Computed values

With r²SCAN, we obtain for Br substituting for C in Ti3AlC (R-3m) (1 in 7) a length of lattice vector a of 5.979 Å, a cell parameter along the c axis of 7.336 Å, a ⟨dNN⟩ (dopant site, 6-fold coordination) of 2.344 Å and a volume change per atom of 4.624 %.

With GGA-PBEsol, we obtain for palmierite-type Sr3V2O8 a modulus of rigidity (Hill average) of 36.33 GPa, a modulus of elasticity (Hill average) of 96.05 GPa, a c11 of 122.8 GPa, a c12 of 53.19 GPa, a c13 of 69.53 GPa and a c33 of 215.1 GPa.